Compound & Symmetry & Case & Method & Remark & Atomic volume [Å³/atom] \\
\hline
HfSi$_{3}$O$_{8}$ & Cmmm & - & PET-OMat-S (machine-learned potential) & - & 9.2 \\
PbLa2TiO6 & R-3 & at 3 GPa & PET-MAD-S 1.6+D3(BJ) (machine-learned potential) & - & 14.3 \\
NbMnCoTl & F$\bar{4}$3m & - & GGA-PBEsol & not the ground state & 14.8 \\
CuHfTiAs3 & Pmm2 & - & GGA-PBEsol & - & 16.6 \\